Calculated properties

SevenNet-l3i5 (machine-learned potential) gives Cr6GaP [Pm-3] a lowest zone-centre optic mode frequency (negative when imaginary) of 165.5 cm^-1.

r²SCAN gives Mn2NbTe4 [#12] a mean atomic volume of 25.8 Å^3/atom.

HSE06 predicts that AuNi8PdSn2 [#156] has a ΔHf of -0.02 eV per atom.

PBEsol predicts that CuInBr4 [I-4] has a shear modulus (VRH average) of 5.45 GPa, a Young's modulus (Voigt–Reuss–Hill average) of 13.25 GPa, a C11 of 10.94 GPa, a C12 of 3.07 GPa and a C13 of 7.74 GPa.

r2SCAN-L gives GaMn2NRu [#123] a net magnetic moment μ of 0.57 Bohr magnetons per atom.

HSE12s gives As3Mg2PSn2 [#1] a calculated bandgap energy of 1.49 eV.

PBEsol gives MnNbTa [#74] a density of electronic states g(E) within roughly 0.2 eV on either side of the Fermi level of 0.927 states/eV per atom, a spin polarization near EF of 15.56 % and a highest spin magnetic moment among all atomic sites of 0.806 μB.

PET-OMat-S (machine-learned potential) gives GeLaMn2Si [#107] (+1.5% (001) biaxial strain) a mean atomic volume of 17.8 Å^3/atom.

r²SCAN gives AuCr2Se4 [#227] (parallel spin alignment) a mean atomic volume of 21.5 Å^3/atom.

r²SCAN gives AlCo4Hf3 [#166] a ΔHf of -0.49 eV per atom.

SOGGA predicts that rock-salt cobalt monoxide [#225] (+0.8% (110) biaxial strain) (remark: not the ground state) has a net magnetic moment μ of 1.34 Bohr magnetons per atom.

HSE06 gives BaYLiSSe2 [Cmcm] a calculated minimum vertical band gap of 2.692 eV.

PBEsol gives MoNiV2 [#123] a compression modulus of 229 GPa.

HSE06 gives O2S2Sr2Zr [#139] a ΔHf of -2.80 eV per atom.

HSE06 gives Cd2Mg4STe5 [#156] a mean atomic volume of 25.3 Å^3/atom.

SCAN+rVV10 predicts that Al5MnOs6 [#65] (using the MnFe6Al5 cell parameters) has a calculated bandgap energy of 0.00 eV.

r²SCAN gives B2Co2Y [#70] a density of electronic states g(E) within roughly 0.2 eV on either side of the Fermi level of 0.419 states/eV per atom.

r²SCAN predicts that AcInOSe2 [#129] has a reciprocal of the direction-averaged inverse hole effective mass of 0.512 m_0.

r²SCAN gives Hf3CoNi2Si3 [P3m1] a mean atomic volume of 16.1 Å^3/atom.

vdW-DF2 gives Al2Mo5Ti [#115] a density of electronic states g(E) within roughly 0.2 eV on either side of the Fermi level of 0.615 states/eV per atom.

LDA gives SSb [#186] (remark: doubtful) a density of electronic states g(E) within roughly 0.2 eV on either side of the Fermi level of 0.652 states/eV per atom and a mean carrier speed at the Fermi energy of 5.463 10⁵ m/s.

r²SCAN predicts that C8MoSi6Ti [#160] (at a pressure of 5 GPa) has a mean atomic volume of 10.7 Å^3/atom.

PBEsol predicts that NiO4PbRb2 [#10] has a mean atomic volume of 14.8 Å^3/atom.

PBEsol predicts that Al4Cu3PtTa4 [#38] (at a pressure of 10 GPa) has a density of electronic states g(E) within roughly 0.4 eV on either side of the Fermi level of 0.597 states/eV per atom.